Computed values

macedonite (lead(II) titanate), Mg interstitial (Mg_i) by hybrid DFT (HSE06) → shortest Mg–O bond length, q = +2 1.93 angstrom, shortest Mg–O bond length, q = +1 1.93 angstrom
low quartz (silicon(IV) oxide), Mg-for-Si substitution (MgSi) by DD-RSH-CAM (remark: this charge state isn't settled) → shortest Mg–O bond length, q = -2 1.86 angstrom, distance of the Mg atom from the lattice site, charge -2 0.19 angstrom
ferroelectric orthorhombic zirconium(IV) oxide, Mg-for-Zr substitution (MgZr) by DFT (r2SCAN) (remark: this charge state isn't settled) → shortest Mg–O bond length, q = +1 1.95 angstrom, distance of the Mg atom from the lattice site, charge +1 0.30 angstrom
orthorhombic lead(II) zirconate, Mg-for-Zr substitution (MgZr) by DFT (r2SCAN) (remark: this charge state isn't settled) → shortest Mg–O bond length, q = 0 2.05 angstrom, distance of the Mg atom from the lattice site, charge 0 0.11 angstrom, shortest Mg–O bond length, q = -2 2.08 angstrom, distance of the Mg atom from the lattice site, charge -2 0.02 angstrom